DFT results

| Compound | Symmetry | Theory | Direct optical absorption onset E_onset at 1 μm⁻¹ [eV] | Computed offset of the absorption onset above the band gap [eV] | Direct optical absorption onset E_onset at 10 μm⁻¹ [eV] | Direct absorption coefficient at 589 nm [per μm] | Ideal solar cell efficiency η (thickness L = 0.5 μm, direct absorption) [%] |
|---|---|---|---|---|---|---|---|
| C12H14N10O | #2 | r2SCAN+rVV10 shifted to the HSE06 gap | 4.17 | 0.02 | 4.33 | 0.00 | 0.0 |